{"compound": "low-density a-InGaZnO4 (ρ = 5.24 g/cm³)", "system": "O atom (bonded to 1 In and 3 Zn; 3.10 Å from the defect) at an O vacancy holding two H (charge 0; as two H on metals; the missing O was bonded to 2 In and 2 Zn; nearest metals Zn at 2.1 Å, In at 2.2 Å, Zn at 2.6 Å, In at 3.2 Å and Ga at 3.4 Å)", "method": "r²SCAN", "remark": "not checked against measurements; a learned potential made the glass; includes a lasting rearrangement of the glass; with the core hole its sign may differ", "initial-state ΔBE(O 1s) vs. the O mean in the defect-free film [eV]": 0.08, "O 1s binding energy shift without final-state effects, relative to the same atom in the absence of the defect [eV]": 0.12}